With HSE06 under pressure (with r2SCAN's cells and pressures), we obtain for BiNb2O6F (Imma) a HSE06 volume deformation potential of the minimum direct band gap of -2.09 eV. With r²SCAN, we obtain for Sr2PF (Pmmn) a formation energy per atom of -2.36 eV per atom. Calculations on Rb2S2 (P-62m) with diffusion Monte Carlo on cohesion (with LDA's fixed nodes, against r2SCAN) yield a diffusion Monte Carlo correction to the cohesive energy of 0.04 eV per atom. With r²SCAN, we obtain for fluoro-tremolite Ca2Mg5Si8O22F2 a modulus of rigidity of 60 GPa and a tensile modulus of 147 GPa. Calculations on the (113) surface of SrAu3Ga4 (P4/mmm) with r²SCAN yield a surface energy σ of 0.85 J/m^2. Calculations on Mn2Al (103) (I4/mmm) with r²SCAN yield a surface energy σ of 1.51 J/m^2. With HSE, we obtain for PbBiSe2Br (C2/m) a computed band-gap energy of 1.54 eV. Calculations on LiPtZn3 (Cmcm) with r²SCAN yield a volumetric mass density of 9.62 g/cc, a formation energy with respect to competing phases of 18 meV atom⁻¹, a cohesive energy Ec of 2.80 eV per atom and a Fermi-level density of states of 0.27 per eV per atom. Calculations on Sc7Tl3 (Immm) with r²SCAN yield a volumetric mass density of 6.65 g/cc, a formation energy with respect to competing phases of 12 meV atom⁻¹, a cohesive energy Ec of 3.77 eV per atom and a Fermi-level density of states of 0.50 per eV per atom. Calculations on PbSnO4 (I-4m2) with r²SCAN yield a formation energy per atom of -1.32 eV per atom. With r²SCAN, we obtain for PbMnF6 (Fm-3m) a volumetric mass density of 4.12 g/cc, a formation energy with respect to competing phases of 44 meV atom⁻¹ and a cohesive energy Ec of 4.06 eV per atom. Calculations on CrWO4 (Cmmm) with r²SCAN (remark: without spin-orbit coupling) yield a computed band-gap energy of 0.06 eV.